Calculated properties

At the r²SCAN+D4 level, ordered CuS0.5Te0.5 (P4mm, no. 99) shows an electronic density of states near the Fermi level (within about 0.4 eV) of 0.535 states/eV per atom.

At the r2SCAN level, the (10-10) surface of LaNaTe2 (R-3m, no. 166) (4.0 Å film) shows an E_vac − E_CBM of 3.70 eV.